Relaxed structures from a DFT study of these cases:
- an As vacancy with added F near the interface of Al2O3 on cation-terminated In0.5Ga0.5As(001)
- an As vacancy near the interface of Al2O3 on cation-terminated In0.5Ga0.5As(001)

They can include metastable forms and reference structures, such as a clean host or a free molecule. Learned potentials proposed many of the starting structures, and made any amorphous part.

A periodic cell (Al58As47FGa28H2In28O98, charge +2), relaxed in r2SCAN:
262
Lattice="11.849 0 0 0 11.7451 0 0.4268 0.5867 31.418" pbc="T T T"
In 6.546 5.637 0.02
In 0.485 0.118 0.06
Ga 9.114 3.142 0.105
O 7.906 10.607 0.14
Ga 2.679 3.319 0.24
In 11.452 6.611 0.278
In 6.156 0.066 0.464
Ga 2.93 9.171 0.858
Ga 9 9.285 0.857
As 4.406 4.745 1.518
As 7.672 1.816 1.665
As 10.28 4.717 1.667
As 7.56 7.472 1.749
As 1.709 1.67 1.829
As 1.572 7.469 1.834
As 10.578 10.787 1.891
As 4.446 10.63 2.01
In 0.076 3.224 3.111
In 5.947 3.272 3.072
Ga 9.048 0.372 3.221
Ga 3.13 6.084 3.184
Ga 8.907 6.076 3.242
In 6.024 8.963 3.278
In 0.11 9.118 3.313
Ga 3.034 0.35 3.392
As 1.716 4.637 4.635
As 7.666 10.539 4.622
As 4.492 1.799 4.72
As 10.338 1.847 4.713
As 7.547 4.628 4.696
As 4.359 7.593 4.733
As 10.324 7.575 4.677
As 1.715 10.546 4.796
In 6.07 0.243 6.119
In 11.914 0.313 6.145
Ga 3.066 3.217 6.144
In 0.122 6.128 6.106
Ga 8.985 9.075 6.12
Ga 8.95 3.229 6.175
In 6 6.136 6.156
Ga 3.056 9.078 6.22
As 7.628 1.719 7.645
As 1.698 1.754 7.622
As 4.412 4.667 7.639
As 10.348 4.69 7.617
As 1.679 7.596 7.649
As 7.605 7.627 7.611
As 4.455 10.553 7.633
As 10.332 10.552 7.607
Ga 8.978 6.159 9.049
Ga 3.069 0.277 9.052
Ga 8.991 0.251 9.091
In 6.022 3.197 9.078
In 11.931 3.205 9.079
Ga 3.052 6.124 9.076
In 6.018 9.071 9.104
In 11.918 9.089 9.069
As 7.626 4.69 10.546
As 1.685 10.566 10.526
As 4.43 1.724 10.555
As 10.363 1.717 10.583
As 1.673 4.689 10.562
As 4.43 7.555 10.565
As 10.326 7.609 10.55
As 7.619 10.537 10.58
Ga 3.065 3.216 11.95
Ga 3.023 9.044 11.917
In 6.062 0.302 12.028
Ga 8.987 3.216 11.984
In 11.931 6.169 12.013
Ga 8.961 9.046 12.013
In 11.982 0.27 12.056
In 6.041 6.118 12.063
As 4.413 10.467 13.344
As 1.766 1.799 13.512
As 7.619 1.838 13.507
As 4.402 4.61 13.504
As 10.363 4.676 13.511
As 1.634 7.679 13.497
As 10.344 10.503 13.466
As 7.662 7.556 13.572
Ga 9.057 0.342 14.827
Ga 2.956 6.09 14.796
Ga 3.095 11.908 14.779
In 11.969 3.222 14.949
In 5.923 9.017 14.875
Ga 8.96 5.997 15.039
In 11.824 9.032 15.036
In 5.975 3.218 15.063
F 1.618 4.956 15.614
As 7.599 10.628 16.155
As 4.656 1.299 16.314
As 1.583 10.7 16.267
As 4.393 7.444 16.387
As 10.397 1.696 16.489
As 7.616 4.578 16.587
As 10.351 7.426 16.618
Ga 2.849 8.984 17.404
Ga 8.769 9.087 17.563
In 6.364 6.481 17.854
In 0.349 0.534 18.033
Ga 8.902 2.907 18.035
In 6.443 11.984 18.099
Ga 3.426 1.998 18.174
O 1.472 7.961 18.2
O 7.309 8.239 18.42
O 1.613 2.176 18.535
In 11.944 6.408 18.497
O 7.934 1.525 18.929
O 4.455 3.271 19.015
H 9.686 3.797 19.033
O 2.845 9.993 19.064
O 8.737 10.225 19.123
O 3.443 6.006 19.505
O 3.999 0.828 19.596
Al 1.365 9.03 19.602
O 5.758 10.464 19.641
O 0.706 4.74 19.676
Al 4.622 4.806 19.811
O 6.114 5.816 19.826
Al 7.204 9.379 19.807
O 11.502 9.355 19.849
Al 1.175 3.06 20.017
O 11.687 11.793 19.968
Al 3.999 10.871 20.116
Al 10.204 10.697 20.157
O 11.683 6.975 20.539
Al 4.423 2.281 20.707
Al 8.039 1.487 20.773
O 11.506 2.578 20.785
O 6.299 2.176 20.922
O 2.243 8.294 20.939
Al 3.127 6.808 20.974
O 9.614 0.537 21.117
O 2.608 3.013 21.069
O 7.167 8.27 21.213
Al 0.457 5.53 21.269
O 4.795 4.023 21.428
Al 6.214 6.729 21.392
Al 10.992 8.402 21.398
O 9.575 9.583 21.411
O 8.583 3.121 21.498
Al 11.466 0.918 21.664
O 3.195 10.609 21.756
Al 10.314 3.316 21.942
Al 6.743 3.698 21.944
O 7.391 11.905 21.919
O 2.12 5.675 21.959
O 4.56 6.942 21.987
O 4.348 1.128 22.179
O 10.96 4.937 22.25
O 1.301 0.955 22.382
O 6.946 5.457 22.385
Al 3.065 4.124 22.462
O 9.896 7.442 22.505
Al 8.489 8.591 22.525
O 0.365 9.08 22.539
Al 2.182 9.24 22.457
Al 6.034 1.052 22.647
Al 9.022 11.507 22.827
Al 2.884 12.058 22.859
O 10.902 11.453 23.013
O 11.05 2.302 23.203
O 6.544 2.682 23.373
Al 10.282 6.074 23.525
O 1.618 3.778 23.614
O 2.908 8.12 23.635
O 4.17 4.774 23.714
O 8.585 9.989 23.693
Al 1.103 2.076 23.803
Al 3.834 6.584 23.844
O 7.619 7.714 23.844
Al 11.851 10.264 23.834
O 8.869 1.196 23.944
O 1.86 10.384 24.037
Al 7.26 6.021 24.082
O 8.956 5.204 24.253
O 2.839 1.311 24.358
O 11.782 6.389 24.435
O 6.222 12.191 24.391
Al 7.363 1.78 24.631
O 5.333 6.832 24.73
Al 1.201 5.137 24.753
Al 10.345 1.692 24.903
Al 2.448 9.018 25.098
Al 8.206 8.955 25.119
O 12.124 1.455 25.223
O 11.059 9.581 25.239
Al 5.062 4.622 25.252
O 6.816 4.777 25.257
O 2.653 5.973 25.259
O 6.392 9.55 25.404
O 9.51 7.577 25.55
Al 8.563 4.153 25.715
Al 11.441 7.797 25.713
O 10.276 3.374 25.759
Al 3.721 1.459 25.9
Al 5.436 8.169 25.914
Al 6.109 11.221 25.879
O 4.661 3.011 25.972
O 7.868 2.531 26.085
O 1.284 8.346 26.202
O 3.769 8.774 26.211
O 9.775 0.509 26.266
O 1.066 4.315 26.319
O 4.595 11.797 26.543
O 8.626 9.71 26.71
Al 10.314 10.522 26.714
Al 0.762 1.063 26.846
O 4.562 5.356 26.899
Al 2.652 5.115 27.037
O 11.179 6.582 27.05
O 2.418 1.496 27.13
Al 11.44 3.682 27.096
Al 9.413 6.659 27.059
O 6.618 7.465 27.079
O 12.123 11.187 27.065
O 6.972 12.064 27.214
O 8.768 5.043 27.259
Al 8.491 1.278 27.379
Al 2.633 8.11 27.597
Al 4.891 3.663 27.748
O 11.567 2.082 27.865
O 1.948 6.469 27.984
Al 7.663 8.836 28.048
Al 5.638 6.33 28.126
O 3.137 3.816 28.217
O 10.851 9.457 28.216
O 4.205 7.563 28.389
O 6.083 9.707 28.434
Al 5.443 12.108 28.372
O 4.942 2.092 28.477
O 8.849 2.665 28.549
O 6.306 4.612 28.471
Al 12.139 6.218 28.455
O 8.898 7.467 28.471
Al 0.39 10.426 28.625
Al 8.051 4.22 28.728
O 11.774 4.507 28.692
O 1.988 9.533 28.684
Al 3.107 1.958 28.769
O 9.264 12.044 28.814
Al 10.572 1.428 29.23
O 3.736 11.906 29.154
Al 5.218 8.565 29.43
Al 10.022 8.479 29.47
O 8.461 9.5 29.535
O 6.211 7.114 29.744
O 11.46 7.192 29.686
O 11.77 11.786 29.72
Al 3.047 10.475 29.767
Al 8.105 11.16 29.798
O 6.546 12.024 29.841
O 1.741 2.142 29.922
Al 0.657 3.547 30.029
O 8.348 4.752 30.442
O 10.912 2.687 30.576
O 4.2 9.377 30.585
H 4.15 3.262 30.69
O 1.507 4.662 31.077
O 10.483 8.817 31.192
O 2.154 10.777 31.25

A periodic cell (Al58As47FGa28H2In28O98), relaxed in r2SCAN:
262
Lattice="11.849 0 0 0 11.7451 0 0.4268 0.5867 31.418" pbc="T T T"
In 6.521 5.657 0.018
In 0.47 0.144 0.055
Ga 9.097 3.165 0.104
O 7.879 10.617 0.136
Ga 2.662 3.345 0.251
In 11.442 6.621 0.273
In 6.142 0.088 0.471
Ga 2.909 9.195 0.846
Ga 8.982 9.299 0.853
As 4.392 4.767 1.53
As 7.66 1.839 1.669
As 10.265 4.736 1.671
As 1.688 1.694 1.834
As 1.558 7.494 1.834
As 7.54 7.492 1.753
As 10.559 10.806 1.886
As 4.427 10.648 2.008
In 0.06 3.246 3.139
In 5.938 3.297 3.093
Ga 9.038 0.391 3.235
Ga 3.118 6.113 3.202
Ga 8.895 6.102 3.255
In 6.009 8.99 3.296
In 0.095 9.144 3.324
Ga 3.019 0.371 3.404
As 7.654 10.565 4.637
As 4.479 1.819 4.731
As 10.325 1.86 4.734
As 1.706 4.666 4.651
As 7.538 4.654 4.711
As 10.313 7.599 4.687
As 4.351 7.615 4.752
As 1.701 10.569 4.809
In 0.118 6.164 6.139
Ga 8.978 9.101 6.149
In 6.061 0.272 6.154
In 11.907 0.333 6.187
Ga 3.057 3.239 6.172
Ga 8.939 3.251 6.206
In 5.995 6.16 6.194
Ga 3.043 9.102 6.252
As 1.693 1.779 7.648
As 10.355 4.707 7.629
As 7.608 7.652 7.637
As 10.325 10.569 7.64
As 7.612 1.752 7.677
As 4.402 4.689 7.663
As 1.664 7.631 7.686
As 4.441 10.581 7.655
Ga 3.06 0.301 9.106
Ga 8.99 0.287 9.135
In 6 3.224 9.143
In 11.931 3.231 9.13
Ga 3.037 6.141 9.121
Ga 9.001 6.182 9.081
In 6.01 9.101 9.135
In 11.913 9.127 9.146
As 10.371 1.742 10.622
As 4.393 1.759 10.614
As 1.676 4.696 10.614
As 7.658 4.705 10.552
As 4.414 7.588 10.576
As 10.355 7.599 10.602
As 1.661 10.632 10.593
As 7.611 10.571 10.595
In 6.073 6.152 12.038
Ga 2.994 9.064 11.957
Ga 8.971 9.073 12.023
In 6.051 0.335 12.067
Ga 3.004 3.205 12.087
Ga 9.02 3.256 12.052
In 11.94 6.133 12.125
In 0.166 0.392 12.187
As 4.358 10.534 13.355
As 7.636 1.847 13.531
As 4.484 4.628 13.472
As 7.634 7.62 13.541
As 10.372 10.516 13.452
As 10.388 4.636 13.619
As 1.671 7.678 13.551
As 1.644 1.957 13.765
Ga 9.077 0.324 14.837
Ga 3.288 6.279 14.785
Ga 3.005 11.928 14.839
In 5.967 9.161 14.855
Ga 9.012 6.125 15.025
In 5.999 3.238 15.103
In 11.76 8.997 15.077
In 11.898 3.476 15.523
F 2.427 5.25 16.094
As 7.635 10.646 16.17
As 4.675 1.272 16.3
As 1.609 10.551 16.328
As 4.566 7.588 16.377
As 10.384 1.54 16.548
As 7.708 4.568 16.562
As 10.389 7.389 16.666
Ga 2.846 8.814 17.542
Ga 8.811 9.049 17.528
In 0.69 5.543 17.586
In 6.441 6.45 17.811
Ga 8.933 2.824 18.03
In 0.392 0.36 18.067
O 1.447 7.595 18.09
In 6.446 11.951 18.104
Ga 3.445 1.906 18.174
O 7.362 8.203 18.43
O 1.631 2.039 18.569
O 7.899 1.508 18.952
O 4.444 3.211 19.02
H 9.698 3.721 19.036
O 3.258 9.815 18.959
O 8.74 10.216 19.099
O 3.487 5.961 19.445
O 4.034 0.776 19.613
O 0.794 4.637 19.615
Al 0.838 8.189 19.608
O 5.894 10.515 19.702
Al 4.657 4.758 19.766
O 6.143 5.776 19.798
O 11.289 9.222 19.775
Al 7.253 9.358 19.789
Al 1.203 2.963 20.021
O 11.686 11.673 20.017
Al 10.164 10.657 20.135
Al 4.083 10.793 20.082
O 11.762 7.019 20.607
Al 4.414 2.234 20.708
Al 8.027 1.462 20.774
O 11.517 2.508 20.772
O 2.192 8.237 20.791
O 6.288 2.146 20.947
Al 3.15 6.789 20.896
O 9.604 0.528 21.111
O 2.625 2.943 21.091
Al 0.486 5.49 21.125
O 7.163 8.25 21.211
Al 6.217 6.706 21.342
O 4.804 4.011 21.406
Al 10.885 8.395 21.426
O 8.576 3.104 21.492
O 9.51 9.63 21.472
Al 11.461 0.852 21.63
O 3.211 10.57 21.721
Al 10.321 3.279 21.891
Al 6.735 3.683 21.925
O 2.143 5.642 21.884
O 4.563 6.946 21.94
O 7.392 11.905 21.957
O 10.975 4.919 22.137
O 4.34 1.102 22.204
Al 2.138 9.213 22.293
O 1.284 0.919 22.38
Al 3.072 4.111 22.425
O 6.954 5.449 22.361
O 9.816 7.416 22.49
Al 8.419 8.6 22.548
O 0.32 9.099 22.486
Al 6.026 1.055 22.648
Al 9.012 11.487 22.82
Al 2.87 12.004 22.848
O 10.881 11.468 23.039
O 11.046 2.332 23.209
O 6.541 2.696 23.377
Al 10.307 6.015 23.423
O 2.844 8.103 23.532
O 1.621 3.772 23.595
O 4.16 4.786 23.679
O 8.546 9.987 23.727
Al 1.097 2.068 23.773
Al 3.806 6.591 23.766
Al 11.854 10.269 23.807
O 8.867 1.193 23.947
O 7.569 7.712 23.871
Al 7.321 5.997 24.033
O 1.848 10.389 23.985
O 8.986 5.188 24.218
O 2.824 1.294 24.349
O 6.214 0.464 24.406
O 11.753 6.372 24.397
Al 7.365 1.789 24.619
Al 1.191 5.129 24.715
O 5.254 6.826 24.734
Al 10.346 1.7 24.877
Al 2.42 8.999 25.004
Al 8.173 8.956 25.14
O 12.12 1.474 25.214
Al 5.053 4.709 25.225
O 6.823 4.818 25.244
O 2.632 5.977 25.228
O 11.046 9.585 25.213
O 6.362 9.565 25.421
O 9.476 7.599 25.564
Al 8.565 4.162 25.705
Al 11.41 7.793 25.671
O 10.265 3.38 25.762
Al 3.713 1.494 25.875
O 4.639 3.068 25.95
Al 5.402 8.172 25.891
Al 6.096 11.243 25.886
O 7.852 2.548 26.08
O 1.263 8.346 26.14
O 3.732 8.798 26.144
O 9.771 0.524 26.268
O 1.05 4.334 26.3
O 4.592 11.844 26.555
O 8.61 9.732 26.716
Al 10.307 10.531 26.688
Al 0.757 1.08 26.83
O 4.545 5.395 26.896
Al 2.634 5.143 27.004
O 11.164 6.6 27.034
O 12.113 11.204 27.047
O 2.411 1.525 27.118
Al 11.434 3.696 27.083
Al 9.398 6.678 27.06
O 6.601 7.491 27.07
O 8.759 5.06 27.249
O 6.966 12.082 27.225
Al 8.486 1.296 27.37
Al 2.61 8.147 27.537
Al 4.872 3.698 27.719
O 11.566 2.099 27.86
O 1.936 6.503 27.953
Al 7.651 8.858 28.047
Al 5.619 6.357 28.111
O 3.117 3.85 28.199
O 10.84 9.477 28.207
O 4.188 7.618 28.342
Al 12.132 6.243 28.435
Al 5.428 12.155 28.367
O 4.927 2.136 28.47
O 8.843 2.69 28.539
O 6.294 4.639 28.451
O 8.882 7.481 28.478
O 6.084 9.731 28.45
Al 12.224 10.452 28.609
Al 8.037 4.24 28.716
O 11.769 4.531 28.678
O 1.976 9.565 28.652
Al 3.092 1.996 28.753
O 9.247 12.073 28.825
Al 10.561 1.454 29.221
O 3.724 11.941 29.152
Al 5.193 8.589 29.415
Al 10.013 8.501 29.464
O 8.457 9.524 29.531
O 6.164 7.125 29.742
O 11.456 7.213 29.675
Al 3.03 10.504 29.747
O 11.762 11.81 29.708
Al 8.08 11.182 29.791
O 6.526 12.059 29.842
O 1.731 2.172 29.915
Al 0.646 3.575 30.02
O 8.33 4.771 30.433
O 10.9 2.714 30.567
O 4.173 9.398 30.57
H 4.127 3.297 30.689
O 1.492 4.691 31.072
O 10.469 8.83 31.188
O 2.134 10.799 31.232

A periodic cell (Al58As47FGa28H2In28O98, charge -1, net moment 1 μB), relaxed in r2SCAN:
262
Lattice="11.849 0 0 0 11.7451 0 0.4268 0.5867 31.418" pbc="T T T"
In 6.526 5.645 0.022
In 0.465 0.144 0.05
Ga 9.101 3.16 0.103
O 7.868 10.606 0.126
Ga 2.66 3.349 0.255
In 11.443 6.609 0.272
In 6.136 0.084 0.459
Ga 2.905 9.201 0.846
Ga 8.974 9.291 0.845
As 4.375 4.78 1.53
As 7.643 1.844 1.66
As 10.248 4.741 1.673
As 1.665 1.704 1.831
As 1.542 7.508 1.833
As 7.521 7.499 1.751
As 10.539 10.812 1.878
As 4.412 10.663 2.005
In 5.915 3.301 3.091
In 11.886 3.253 3.148
Ga 9.013 0.397 3.232
Ga 3.093 6.127 3.206
Ga 8.871 6.112 3.257
In 5.987 9 3.299
In 0.069 9.153 3.325
Ga 2.994 0.382 3.403
As 7.618 10.586 4.638
As 4.445 1.837 4.729
As 10.288 1.875 4.731
As 1.67 4.69 4.652
As 7.504 4.671 4.706
As 10.28 7.616 4.686
As 4.317 7.636 4.752
As 1.667 10.588 4.805
In 6.017 0.289 6.164
In 11.87 0.351 6.19
Ga 3.021 3.265 6.171
Ga 8.899 3.27 6.21
In 5.955 6.174 6.197
In 11.92 6.179 6.153
Ga 8.939 9.119 6.152
Ga 3.003 9.125 6.257
As 1.646 1.816 7.637
As 10.293 4.734 7.641
As 7.556 7.678 7.631
As 10.278 10.594 7.635
As 7.56 1.784 7.677
As 4.358 4.712 7.666
As 1.615 7.66 7.685
As 4.388 10.608 7.663
Ga 3.001 0.345 9.112
Ga 8.934 0.313 9.133
In 11.882 3.26 9.133
Ga 2.985 6.169 9.125
Ga 8.925 6.209 9.103
In 5.957 9.12 9.143
In 5.956 3.257 9.164
In 11.859 9.155 9.155
As 4.343 1.789 10.62
As 10.306 1.778 10.606
As 1.619 4.733 10.607
As 7.567 4.76 10.596
As 4.353 7.617 10.578
As 10.282 7.638 10.6
As 7.553 10.6 10.587
As 1.589 10.686 10.586
Ga 2.936 9.117 11.941
Ga 8.893 9.103 12.042
In 5.997 0.353 12.082
Ga 2.952 3.246 12.09
Ga 8.959 3.29 12.051
In 5.944 6.183 12.125
In 11.878 6.183 12.117
In 11.905 0.407 12.197
As 4.31 10.549 13.362
As 7.587 1.877 13.519
As 1.586 7.757 13.511
As 10.249 10.565 13.489
As 4.308 4.691 13.562
As 10.325 4.686 13.602
As 7.558 7.659 13.566
As 1.564 1.982 13.718
Ga 2.949 11.988 14.803
Ga 8.961 0.356 14.924
Ga 2.94 6.242 14.938
In 5.907 9.197 14.921
Ga 8.969 6.172 15.046
In 5.919 3.25 15.058
In 11.668 9.019 15.057
In 11.856 3.52 15.476
As 4.612 1.301 16.259
As 1.576 10.559 16.259
As 7.466 10.763 16.314
As 4.476 7.543 16.366
As 7.656 4.552 16.525
As 10.386 1.564 16.565
As 10.369 7.408 16.676
F 2.906 4.226 17.129
In 1.095 5.531 17.485
Ga 2.851 8.887 17.522
Ga 8.768 9.081 17.46
Ga 3.346 2.525 17.789
In 6.403 6.44 17.776
In 0.479 0.367 18.048
Ga 8.882 2.805 18.029
O 1.509 7.612 18.094
In 6.153 12.063 18.313
O 7.373 8.157 18.384
O 1.697 2.054 18.546
O 7.862 1.482 18.959
O 4.554 3.19 19.017
O 3.098 9.896 18.98
H 9.597 3.727 19.051
O 8.772 10.146 19.112
O 3.528 5.939 19.449
O 4.348 0.675 19.587
O 0.853 4.632 19.556
Al 0.906 8.203 19.612
O 5.855 10.311 19.735
Al 4.715 4.748 19.772
O 6.184 5.773 19.792
O 11.348 9.22 19.792
Al 7.279 9.284 19.756
Al 1.242 2.957 19.993
O 11.71 11.678 19.985
Al 10.197 10.633 20.11
Al 4.102 10.728 20.096
Al 4.459 2.175 20.623
O 11.83 7.024 20.613
Al 8.064 1.452 20.767
O 11.563 2.503 20.762
O 2.255 8.221 20.812
Al 3.195 6.766 20.902
O 6.33 2.142 20.963
O 2.674 2.915 21.046
O 9.641 0.519 21.102
Al 0.533 5.474 21.072
O 7.244 8.198 21.2
Al 6.265 6.687 21.336
O 4.84 3.996 21.401
Al 10.938 8.39 21.424
O 8.616 3.09 21.499
O 9.572 9.639 21.496
Al 11.497 0.834 21.601
O 3.236 10.562 21.744
Al 10.361 3.267 21.875
Al 6.763 3.668 21.925
O 2.185 5.608 21.867
O 4.61 6.931 21.945
O 7.422 11.895 21.948
O 11.024 4.907 22.102
O 4.358 1.121 22.199
Al 2.175 9.2 22.308
O 1.314 0.909 22.37
Al 3.132 4.074 22.396
O 6.996 5.429 22.358
O 9.864 7.405 22.486
Al 8.466 8.585 22.538
O 0.363 9.087 22.499
Al 6.049 1.057 22.624
Al 9.049 11.46 22.795
Al 2.907 12.012 22.837
O 10.921 11.467 23.04
O 11.078 2.337 23.208
O 6.573 2.69 23.383
Al 10.359 5.991 23.392
O 2.88 8.087 23.544
O 1.666 3.749 23.579
O 4.193 4.771 23.673
O 8.57 9.973 23.724
Al 1.116 2.056 23.76
Al 3.84 6.572 23.753
Al 11.886 10.262 23.809
O 8.899 1.166 23.938
O 7.599 7.696 23.863
Al 7.385 5.977 24.017
O 1.871 10.372 24.009
O 9.039 5.17 24.205
O 2.846 1.282 24.348
O 11.787 6.351 24.392
O 6.234 12.196 24.393
Al 7.398 1.766 24.604
Al 1.228 5.104 24.695
O 5.268 6.81 24.746
Al 10.374 1.681 24.86
Al 2.443 8.984 25.011
Al 8.193 8.942 25.131
O 12.145 1.46 25.207
Al 5.088 4.718 25.219
O 6.864 4.819 25.238
O 2.66 5.956 25.226
O 11.069 9.571 25.212
O 6.379 9.552 25.418
O 9.496 7.588 25.564
Al 8.596 4.145 25.694
Al 11.432 7.774 25.661
O 10.288 3.359 25.757
Al 3.736 1.495 25.866
O 4.664 3.07 25.947
Al 5.419 8.16 25.89
Al 6.113 11.234 25.871
O 7.876 2.531 26.068
O 1.283 8.326 26.144
O 3.752 8.787 26.159
O 9.794 0.508 26.265
O 1.072 4.318 26.287
O 4.613 11.841 26.549
O 8.626 9.718 26.711
Al 10.326 10.515 26.679
Al 0.778 1.069 26.823
O 4.57 5.391 26.9
Al 2.654 5.135 26.992
O 11.184 6.589 27.03
O 12.135 11.193 27.046
O 2.431 1.521 27.111
Al 11.459 3.683 27.071
Al 9.418 6.666 27.056
O 6.612 7.485 27.077
O 8.784 5.045 27.242
O 6.983 12.069 27.217
Al 8.504 1.282 27.357
Al 2.626 8.135 27.543
Al 4.891 3.693 27.712
O 11.586 2.089 27.855
O 1.954 6.488 27.952
Al 7.664 8.847 28.041
Al 5.633 6.35 28.117
O 3.135 3.845 28.193
O 10.855 9.471 28.208
Al 12.149 6.233 28.432
O 4.198 7.607 28.358
Al 5.439 12.15 28.352
O 4.942 2.132 28.466
O 8.868 2.678 28.531
O 6.316 4.63 28.45
O 8.898 7.469 28.474
O 6.1 9.722 28.457
Al 12.236 10.448 28.61
Al 3.105 1.994 28.747
Al 8.058 4.23 28.708
O 11.783 4.521 28.667
O 1.987 9.556 28.656
O 9.253 12.064 28.821
O 3.736 11.936 29.143
Al 10.561 1.455 29.209
Al 5.205 8.583 29.422
Al 10.024 8.492 29.46
O 8.47 9.514 29.524
O 6.178 7.118 29.747
O 11.471 7.205 29.671
Al 3.042 10.501 29.743
O 11.765 11.807 29.704
Al 8.081 11.171 29.78
O 6.531 12.056 29.831
O 1.743 2.169 29.909
Al 0.654 3.568 30.013
O 8.342 4.763 30.426
O 10.908 2.71 30.563
O 4.183 9.398 30.574
H 4.128 3.292 30.701
O 1.492 4.692 31.063
O 10.467 8.816 31.188
O 2.138 10.804 31.222
